First-principles data

| crystal | case | functional | remark | C 1s BE (vs. E_vac of the adsorbate-free surface, one-point calibration to experiment) [eV] |
|---|---|---|---|---|
| α-cristobalite SiO2(101) surface with 4.9 single silanol groups per nm² | C atom (in a molecule with no bond to the surface; bonded to 2 H, C and Si) of intact adsorbed Si(nPr)(OMe)3, at a coverage of 0.61/nm² | PBEsol ΔSCF on r2SCAN+rVV10 geometries | its lab check passed, but had no case like this | 290.63 |
| amorphous HfO2 with 6.7 F per nm² | C atom (bonded to H, 2 C and Ru; one of 7 alike) of intact adsorbed Ru(EtCp)2, coverage 0.84 per nm² | r2SCAN ΔSCF on r2SCAN+rVV10 geometries | its lab check passed, but had no case like this; one small patch, and a learned potential made the glass; the surface is metastable, as it has a lower form | 290.07 |
| pristine surface of amorphous Al2O3 | C atom (in CH3; bonded to 3 H, and to Al of the surface) of reacted SiMe3(NMe2) (split into C4H12NSi (on Al and O) and CH3 (on Al)), at a coverage of 0.90/nm² | r2SCAN ΔSCF on r2SCAN+rVV10 geometries | its lab check passed, but had no case like this; one small patch, and a learned potential made the glass; other products may be lower | 289.01 |
| bare anatase-phase TiO2 (101) substrate | C atom (in C2H6N; bonded to 3 H and N; one of 4 alike) of the adsorbed product of the step Hf(NMe2)3* → Hf(NMe2)2* + NMe2* (earlier: Hf(NMe2)4 dissociates at its bond to NMe2), at a coverage of 0.86/nm² | r2SCAN ΔSCF on r2SCAN+rVV10 geometries | its lab check passed, but had no case like this; the product may have lower forms | 290.56 |